Simulation summary

Hf$_5$In$_2$ [C2/m, No. 12] was studied in DFT-r2SCAN, where its volume-normalised absorption cross-section of a small spherical particle in water over 400–700 nm equals 14 μm²/μm³ and its volume-normalised absorption cross-section of a small spherical particle in water over 700–1350 nm equals 5.0 μm²/μm³.
SrPd$_3$P$_2$ [C2/m, No. 12] was studied in DFT-r2SCAN, where its volume-normalised absorption cross-section of a small spherical particle in water over 400–700 nm equals 26 μm²/μm³ and its volume-normalised absorption cross-section of a small spherical particle in water over 700–1350 nm equals 6.5 μm²/μm³.
Ca$_3$MgGa [Pm$\bar{3}$m, No. 221] was studied in DFT-r2SCAN, where its volume-normalised absorption cross-section of a small spherical particle in water over 400–700 nm equals 34 μm²/μm³ and its volume-normalised absorption cross-section of a small spherical particle in water over 700–1350 nm equals 5.9 μm²/μm³.
Within DFT-r2SCAN, TiMnAs [P$\bar{6}$2m, No. 189] is found to have a volume-normalised absorption cross-section of a small spherical particle in water over 400–700 nm of 16 μm²/μm³ and a volume-normalised absorption cross-section of a small spherical particle in water over 700–1350 nm of 4.8 μm²/μm³.
Within DFT-r2SCAN, BaPt$_2$In$_2$ [I4/mmm, No. 139] is found to have a volume-normalised absorption cross-section of a small spherical particle in water over 400–700 nm of 27 μm²/μm³ and a volume-normalised absorption cross-section of a small spherical particle in water over 700–1350 nm of 5.3 μm²/μm³.
Within DFT-r2SCAN, CdIn5Ga4 [P4/mmm] is found to have a volume-normalised absorption cross-section of a small spherical particle in water over 400–700 nm of 3.0 μm²/μm³ and a volume-normalised absorption cross-section of a small spherical particle in water over 700–1350 nm of 0.90 μm²/μm³.
CaLaY2Bi4 [P2/m] was studied in r2SCAN+rVV10, where its volume-normalised absorption cross-section of a small spherical particle in water over 400–700 nm equals 13 μm²/μm³ and its volume-normalised absorption cross-section of a small spherical particle in water over 700–1350 nm equals 8.7 μm²/μm³.
Within DFT-r2SCAN, Sc$_4$Rh$_5$Ga [P4/mmm, No. 123] is found to have a volume-normalised absorption cross-section of a small spherical particle in water over 400–700 nm of 20 μm²/μm³ and a volume-normalised absorption cross-section of a small spherical particle in water over 700–1350 nm of 6.1 μm²/μm³.